Formula & Symmetry & Theory & Result \\
\hline
Ca2YPt intermetallic & P4mm & r²SCAN & mean Bader basin volume (Ca) 21.3 Å³; mean Bader basin volume (Y) 40.0 Å³; mean Bader basin volume (Pt) 39.2 Å³ \\
Cs2NiO2 (cesium nickel oxide) & I4/mmm & r2SCAN+U+rVV10 & mean Bader basin volume (Cs) 35.3 Å³; mean Bader basin volume (Ni) 21.6 Å³; mean Bader basin volume (O) 17.7 Å³ \\
Rb2U3O8(TeO3)2 & P-1 & r²SCAN & mean Bader basin volume (Rb) 26.5 Å³; mean Bader basin volume (U) 14.5 Å³; mean Bader basin volume (Te) 22.0 Å³; mean Bader basin volume (O) 16.6 Å³ \\
Cu2HgGeTeS3 & Cm & r²SCAN & mean Bader basin volume (Cu) 14.6 Å³; mean Bader basin volume (Hg) 25.1 Å³; mean Bader basin volume (Ge) 15.4 Å³; mean Bader basin volume (Te) 32.8 Å³; mean Bader basin volume (S) 24.3 Å³ \\
ZnV3O8 (zinc vanadium oxide) & P21/m & r2SCAN+U & mean Bader basin volume (Zn) 9.3 Å³; mean Bader basin volume (V) 7.3 Å³; mean Bader basin volume (O) 14.9 Å³ \\
CaPt2Zn3 intermetallic & P6/mmm & r²SCAN & mean Bader basin volume (Ca) 13.6 Å³; mean Bader basin volume (Pt) 23.8 Å³; mean Bader basin volume (Zn) 14.8 Å³ \\
Cs5Ce2F12 (cesium cerium fluoride) & C2/m & r2SCAN+U & mean Bader basin volume (Cs) 35.1 Å³; mean Bader basin volume (Ce) 15.4 Å³; mean Bader basin volume (F) 16.1 Å³ \\
NiRh3Al4 intermetallic & P4/mmm & r²SCAN & mean Bader basin volume (Ni) 17.3 Å³; mean Bader basin volume (Rh) 21.5 Å³; mean Bader basin volume (Al) 5.3 Å³ \\
GdScH2Br4 & P-6m2 & r2SCAN+rVV10 & mean Bader basin volume (Gd) 15.2 Å³; mean Bader basin volume (Sc) 10.4 Å³; mean Bader basin volume (H) 7.0 Å³; mean Bader basin volume (Br) 32.0 Å³ \\
Fe8Si (iron silicide) & I4/mmm & r²SCAN & mean Bader basin volume (Fe) 11.5 Å³; mean Bader basin volume (Si) 13.3 Å³ \\
CeNiAl4 intermetallic & Cmcm & r²SCAN & mean Bader basin volume (Ce) 21.1 Å³; mean Bader basin volume (Ni) 27.2 Å³; mean Bader basin volume (Al) 14.4 Å³ \\
Ba2Pt4ZnSb3 & P-4m2 & r²SCAN & mean Bader basin volume (Ba) 24.9 Å³; mean Bader basin volume (Pt) 25.4 Å³; mean Bader basin volume (Zn) 15.2 Å³; mean Bader basin volume (Sb) 22.5 Å³ \\
Mg2Pt intermetallic & Pnma & r²SCAN & mean Bader basin volume (Mg) 6.3 Å³; mean Bader basin volume (Pt) 41.5 Å³ \\
ordered K1.5Li0.5ThO3 & C2/m & r²SCAN & mean Bader basin volume (K) 19.3 Å³; mean Bader basin volume (Li) 4.3 Å³; mean Bader basin volume (Th) 18.5 Å³; mean Bader basin volume (O) 18.1 Å³ \\
Y2Au3Sn intermetallic & Pmm2 & r²SCAN & mean Bader basin volume (Y) 15.7 Å³; mean Bader basin volume (Au) 25.8 Å³; mean Bader basin volume (Sn) 25.8 Å³ \\
Ni2RhPt3 intermetallic & Cmmm & r²SCAN & mean Bader basin volume (Ni) 9.9 Å³; mean Bader basin volume (Rh) 13.6 Å³; mean Bader basin volume (Pt) 16.2 Å³ \\
Ba2Rh3Ge (barium rhodium germanide) & R-3m & r²SCAN & mean Bader basin volume (Ba) 21.8 Å³; mean Bader basin volume (Rh) 20.3 Å³; mean Bader basin volume (Ge) 18.1 Å³ \\
ordered Sn0.2Ge0.8Te0.8Se0.2 & R3m & r2SCAN+rVV10 & mean Bader basin volume (Sn) 24.7 Å³; mean Bader basin volume (Ge) 20.9 Å³; mean Bader basin volume (Te) 33.6 Å³; mean Bader basin volume (Se) 29.6 Å³ \\
RbGdMnS3 & Cmcm & r2SCAN+rVV10 & mean Bader basin volume (Rb) 28.0 Å³; mean Bader basin volume (Gd) 16.5 Å³; mean Bader basin volume (Mn) 13.1 Å³; mean Bader basin volume (S) 33.1 Å³ \\
Mg30CoNbO32 (magnesium cobalt niobium oxide) & P4/mmm & r2SCAN+U & mean Bader basin volume (Mg) 4.5 Å³; mean Bader basin volume (Co) 10.9 Å³; mean Bader basin volume (Nb) 11.7 Å³; mean Bader basin volume (O) 14.0 Å³ \\
Sr2InO3F & P4/nmm & r²SCAN & mean Bader basin volume (Sr) 17.8 Å³; mean Bader basin volume (In) 11.2 Å³; mean Bader basin volume (O) 15.3 Å³; mean Bader basin volume (F) 17.5 Å³ \\
C11H10N4O & Aea2 & r2SCAN+rVV10 & mean Bader basin volume (C) 9.3 Å³; mean Bader basin volume (H) 5.2 Å³; mean Bader basin volume (O) 15.9 Å³; mean Bader basin volume (N) 14.7 Å³ \\
C30H44P2PtS2 & P-1 & r2SCAN+rVV10 & mean Bader basin volume (Pt) 22.4 Å³; mean Bader basin volume (C) 11.1 Å³; mean Bader basin volume (P) 9.5 Å³; mean Bader basin volume (H) 6.6 Å³; mean Bader basin volume (S) 28.0 Å³ \\
NiPt3Al2 intermetallic & Cmmm & r²SCAN & mean Bader basin volume (Ni) 10.8 Å³; mean Bader basin volume (Pt) 20.6 Å³; mean Bader basin volume (Al) 5.0 Å³ \\
C13H18N8 & P-1 & r2SCAN+rVV10 & mean Bader basin volume (C) 8.2 Å³; mean Bader basin volume (H) 6.1 Å³; mean Bader basin volume (N) 14.3 Å³ \\
K2Tc3S6 (potassium technetium sulfide) & C2/c & r²SCAN & mean Bader basin volume (K) 20.9 Å³; mean Bader basin volume (Tc) 12.7 Å³; mean Bader basin volume (S) 26.7 Å³ \\
ZrCoNiAl intermetallic & F-43m & r²SCAN & mean Bader basin volume (Zr) 12.9 Å³; mean Bader basin volume (Co) 17.1 Å³; mean Bader basin volume (Ni) 17.3 Å³; mean Bader basin volume (Al) 9.5 Å³ \\
C7H5FO2 & P21/c & r2SCAN+rVV10 & mean Bader basin volume (C) 9.5 Å³; mean Bader basin volume (H) 5.2 Å³; mean Bader basin volume (O) 16.5 Å³; mean Bader basin volume (F) 15.6 Å³ \\
Cr4P3 & Cmcm & r²SCAN & mean Bader basin volume (Cr) 10.2 Å³; mean Bader basin volume (P) 18.1 Å³ \\
Pd2RhSe6 (palladium rhodium selenide) & C2/m & r2SCAN+rVV10 & mean Bader basin volume (Pd) 15.5 Å³; mean Bader basin volume (Rh) 15.4 Å³; mean Bader basin volume (Se) 24.4 Å³ \\
Na2PoCl6 & Pnnm & r2SCAN+rVV10 & mean Bader basin volume (Na) 9.1 Å³; mean Bader basin volume (Po) 18.5 Å³; mean Bader basin volume (Cl) 34.3 Å³ \\
Nb2VPt intermetallic & P42/mmc & r²SCAN & mean Bader basin volume (Nb) 14.9 Å³; mean Bader basin volume (V) 12.3 Å³; mean Bader basin volume (Pt) 23.6 Å³ \\